DFT results

An In atom (bonded to 5 O at 2.05 to 2.33 Å) in low-density amorphous InGaZnO4 (5.24 g/cm³) (defect-free, quenched sample 3) was studied in LAK on r2SCAN geometries (remark: such values missed their lab check, which had only other elements; a learned potential made the glass; the sign means little, as η is near 1), where its ¹¹⁵In quadrupole coupling C_Q (eQV_zz/h) equals 193 MHz.
Within HSE06 on r2SCAN geometries, a Zn atom (neighbours O at 1.94, 1.95 and 1.99 Å; nearest metal Ga at 2.94 Å; 1.75 Å from the defect) with the most spin in its sphere at an O vacancy (charge +1; the missing O was bonded to 1 In and 2 Zn; nearest metals Zn at 1.7 Å, Zn at 2.2 Å, In at 2.2 Å, Zn at 2.8 Å and In at 3.2 Å) in amorphous multicomponent oxide with In, Ga and Zn cations in a mole ratio of 1:1:2 (remark: a learned potential made the glass; it may ionize in a larger cell; this form is never the stable one in HSE06) is found to have a s-like net spin within the atom's PAW radius of 0.066 electrons, a l = 1 projected spin population in the atom's PAW augmentation sphere of 0.047 electrons and a d contribution to the atomic spin moment inside the PAW sphere of 0.002 electrons.
a polar o-phase (Pca21) Hf0.5Zr0.5O2 (111) layer between two grounded Al (111) contacts (6 cation planes thick, ordered alloy, fcc Al strained to fit the film, abrupt single-domain model, polarization counted from cubic fluorite) was studied in RPBE on r2SCAN+rVV10 geometries (remark: the same calculation in r2SCAN+rVV10 missed its lab check; includes any change in the interface's bonding), where its Φ_n(P away from electrode) − Φ_n(P toward electrode) equals -0.08 eV.
Ge-site Na in rutile GeO2 was studied in HSE06 hybrid DFT (remark: a charge may not be stable), where its zero-phonon transition energy for electron capture by the q = -2 defect equals 2.40 eV, its lattice relaxation energy for electron capture by the -2 charge state equals 1.43 eV, its mean phonon energy E_ph for capture of an electron by the -2 charge state equals 60 meV, its lower bound on the Huang–Rhys factor S for electron capture in charge state -2 equals 23.7, its classical NMP barrier (e⁻ capture, initial charge state -2) equals 0.17 eV and its emission peak energy for radiative electron capture in charge state -2 equals 0.97 eV.
Within r2SCAN meta-GGA, Pca2_1 HfO2:Y with 6.25% Y on the cation sublattice and 1.56% compensating plus 3.12% uncompensated V_O on the O sublattice (stress-free, one quasi-random Hf30Y2O61 cell, lowest unconstrained path found for polarization reversal in 32 formula units) (remark: not checked against measurements; an electronic state is unsure; the saddle is unconfirmed; a path that begins at a vacancy wasn't tried) is found to have an activation barrier for ferroelectric switching of 56.8 meV per formula unit.
the gas-phase electron-impact dissociative ionization e + MoCl2(NH2) → MoCl2⁺ + NH2 + 2e was studied in CCSD(T)//ωB97X-D3(BJ) (remark: not checked against measurements), where its thermochemical threshold at 0 K equals 12.31 eV.
An O atom (in a molecule with no bond to the surface; bonded to C; accepting an H bond from N) of intact adsorbed acetic acid on β-Si3N4(0001) surface with 6.0 NH2 and 6.0 NH groups per nm² (coverage 0.67 per nm²) was studied in r2SCAN ΔSCF on r2SCAN+rVV10 geometries (remark: not checked against measurements), where its chemical shift ΔE_b of the oxygen 1s binding energy relative to oxygen bonded to carbon in AcOH vapour equals -2.35 eV, its initial-state contribution to the O 1s core-level shift relative to O bonded to C in gas-phase AcOH equals -1.09 eV and its final-state component ΔE_final of the O 1s shift from O bonded to C in AcOH gas equals -1.26 eV.
Within r2SCAN+rVV10, initially bare Si(100), with buckled dimers (p(2×2)), after adsorbing 1.7 Br per nm² (1.18 nm² cell) (remark: from a provisional projection) is found to have a back-bond strength as mean ICOHP before modification, Si–Si bonds that stay intact at surface Si bonding to 1 added Br of -5.59 eV and an avg. ICOHP (Si–Si back bonds, intact), after modification, surface Si bound to 1 added Br of -5.26 eV.
Within r2SCAN ΔSCF on r2SCAN+rVV10 geometries, a Cl atom (bonded to Mo, and to Ir of the surface; Cl-Mo 2.82 Å, Cl-surface Ir 2.36 Å) of intact adsorbed MoOCl4 on clean Ir(111) (coverage 0.98 per nm²) (remark: its lab check passed, but had no case like this; partly dissociated, with a bond stretched by over 18%; at best metastable, as a reacted form is lower) is found to have a Cl 2p3/2 binding energy (referenced to the Fermi level, calibrated to one measured line) of 197.54 eV.
A surface Hf atom (bonded to 4 O, and to O of the adsorbate; 0.8 Å below the adsorbate-free surface's top heavy atom) beside intact adsorbed MoO2Cl2 on clean (001)-oriented monoclinic HfO2 surface (coverage 0.95 per nm²) was studied in PBEsol ΔSCF on r2SCAN+rVV10 geometries (remark: its lab check passed, but had no case like this; the surface is metastable, as it has a lower form; partly dissociated, with a bond stretched by over 18%; its calibration, in a metal, may not carry over; at best metastable, as a reacted form is lower; a bond of the surface opens; less sure for a transition metal in a compound), where its Hf 4f7/2 core ionization energy (relative to the vacuum level of the surface with no adsorbate, calibrated using one experimental peak) equals 21.65 eV.
An In atom (bonded to 6 O; 2.70 Å from the defect) at interstitial H (charge +1; as a hydroxyl; nearest metals Zn at 2.3 Å, Zn at 2.5 Å, In at 2.7 Å, Ga at 2.9 Å and Ga at 3.0 Å) in amorphous In-Ga-Zn oxide (In:Ga:Zn = 2:2:1) was studied in r2SCAN meta-GGA (remark: such values missed their lab check, which had only other elements; a learned potential made the glass; includes a lasting rearrangement of the glass), where its ¹¹⁵In quadrupole coupling C_Q (eQV_zz/h) equals -108 MHz and its asymmetry parameter of the nuclear quadrupole interaction equals 0.40.
Within r2SCAN on r2SCAN+rVV10 geometries, the reaction Si-N + H2 → Si-H + H-N of one molecule with one Si-N bond in hydrogenated amorphous silicon carbonitride (SiCN:H) with 39% H (modelled as Si36N22C28H54) (lowest found in a search over such bonds) (remark: barely checked against measurements; the glass is a bond-switching model; probably about 0.2 eV too low, to judge by coupled cluster on molecules; the attacked bond doesn't fully break) is found to have an energy of the transition state with respect to the separated reactants (free molecule and glass) of 1.67 eV.
A Si atom (bonded to H and 3 C) of gaseous trimethylsilane (SiHMe3) (isolated molecule) was studied in r2SCAN on r2SCAN+rVV10 geometries, where its Bader charge on Si in the ground state equals 2.76 e and its Bader charge on core-ionised Si, counting the hole's positive charge equals 1.76 e.
Si-H bond breaking in Si(OH)F2-H (etch species: OH⁻, solvent: water) (3 further explicit waters, etchant at 1 mol/L, associative path) was studied in DLPNO-CCSD(T)/CBS//B3LYP-D4 plus ωB97M-V/SMD solvation (remark: this method missed its lab check), where its maximum Gibbs energy rise from the reactants or any minimum to a later transition state at 25 °C equals 80.7 kJ mol⁻¹ and its log₁₀(k_TST/s⁻¹) per bond (25 °C, [etchant] = 1 M) equals -1.4.
the reaction Co(EtCp)* → Co(cyclo[C(CHCH3)CHCHCHCH])* + H* on Al/Co-terminated CoAl(110) was studied in rev-vdW-DF2 (remark: this method missed its lab check; the program warned about an electronic state), where its activation energy from the adsorbed reactant equals 0.68 eV.
Within RPBE//rev-vdW-DF2, the reaction Ru(acac)3* + O* → Ru(CH3C(O)CHC(CH2)O)(acac)2* + OH* on Ru(0001) precovered with 5.0 O per nm² (1.59 nm² cell, acac: acetylacetonate) is found to have a transition-state energy relative to the separately adsorbed reactants of 1.01 eV.
layered hexagonal (held flat) Al0.75Sc0.25N with Zn on 6.25% of the cation sites and compensating vacancies on 2.08% of the N sites (stress-free, one quasi-random Al33Sc12Zn3N47 cell) was studied in r2SCAN meta-GGA (remark: not checked against measurements), where its energy relative to the wurtzite phase equals 119.9 meV per formula unit.
Within PBEsol (partly with r2SCAN force constants) + T-matrix and Boltzmann transport, B on Mg's site in MgO [Fm-3m] (charge +1, B relaxed off the site, no free-carrier scattering) (remark: the same calculation in r2SCAN missed its lab check on dopants that give free carriers; the defect's scattering is probably a little low) is found to have a n_defect for a 10% reduction in κ_L at 300 K of 2.8e+19 per cm³ and a n_defect for a 50% reduction in κ_L at 300 K of 4.5e+20 per cm³.
O-site C in rutile SnO2 (charge +4, C relaxed off the site, like an interstitial beside a vacancy, no free-carrier scattering, 1e20 defects/cm³, averaged over directions) was studied in HSE06 (partly with r2SCAN force constants) + T-matrix and Boltzmann transport (remark: the same calculation in r2SCAN missed its lab check on dopants that give free carriers; rough, as a distortion around the defect is nearly unstable), where its lattice thermal conductivity at 300 K with defect scattering from the mass difference only equals 47.6 W/(m K).
Within r2SCAN+rVV10, one H2O molecule on free-standing monolayer h-BN with a divacancy (in its physisorption well) (remark: the molecule can also react with the sheet) is found to have a COM–sheet midplane separation of 2.62 Å, an in-plane separation between the molecular center of mass (COM) and the center of the defect of 0.13 Å, an angle between the line from the molecule's O to the mean of its H and the normal that points away from the sheet of 105 degrees, a QTAIM charge of the molecule of -0.01 e, a min. r(H_mol···N_sheet) of 2.28 Å and a min. r(O_mol···B_sheet) of 3.13 Å.
a 5-atom Mo cluster on bare ZrN(100) (lowest form found, unreacted with the surface) was studied in DFT (PBEsol) (remark: the same calculation in r2SCAN+rVV10 missed its lab check), where its island binding energy per atom with respect to well-separated adatoms (> 0 if bound) equals 1.67 eV, its detachment energy of one atom to an isolated adatom equals 1.75 eV, its per-atom energy with the bulk metal as zero equals 1.83 eV, its average energy per atom needed to remove all atoms of the cluster from the surface to vacuum as free atoms equals 5.29 eV and its energy required to break up into separate 3- and 2-atom clusters on the surface equals 2.83 eV.
the gas-phase abstraction Pt(MeCp)(CH3)3 + H → Pt(cyclo[C(CH2)CHCHCHCH])(CH3)3 + H2 was studied in transition-state theory with Eckart tunneling on PBE0-D3(BJ)//ωB97X-D3(BJ) (remark: not checked against measurements), where its log10 k_HPL at 100 °C (k in cm³/molecule/s) equals -12.6, its log10 k_HPL at 200 °C (k in cm³/molecule/s) equals -12.2, its log10 k_HPL at 300 °C (k in cm³/molecule/s) equals -11.9 and its log10 k_HPL at 400 °C (k in cm³/molecule/s) equals -11.7.
Within r2SCAN meta-GGA, an O atom (bonded to 2 In and 2 Ga; 3.58 Å from the defect) at an O vacancy holding two H (charge +2; as one H on metal and a hydroxyl; the missing O was bonded to 1 In and 2 Ga; nearest metals Ga at 1.6 Å, Ga at 2.0 Å, In at 2.6 Å, Ga at 3.2 Å and Ga at 3.3 Å) in amorphous In-Ga-Zn oxide (In:Ga:Zn = 1:4:1) (remark: not checked against measurements; a learned potential made the glass; without the cell's charged background, about 0.2 eV higher per unit of positive charge; with the core hole its sign may differ) is found to have an O 1s BE shift (initial state only) vs. mean O BE of the defect-free film of -0.06 eV and an O 1s binding energy shift without final-state effects, relative to the same atom in the absence of the defect of 0.01 eV.
a two-atom system of uncharged Pb and Bi in free space (lowest electronic state found, classical scattering by the repulsive part of the potential, by centre-of-mass energy) was studied in scalar-relativistic LDA (remark: not checked against measurements), where its transport cross section at 100 eV equals 6.36 Å², its transport cross section at 300 eV equals 4.30 Å², its transport cross section at 1000 eV equals 2.57 Å² and its transport cross section at 3000 eV equals 1.47 Å².